First-principles data

crystal  system  method  remark  max. atomic displacement (sheet) [angstrom]  net spin magnetisation [μ_B]
single O2 molecule on ideal (defect-free) free-standing 2D InSe monolayer  in its physisorption well  r²SCAN+rVV10  the molecule can also react with the sheet  0.01  2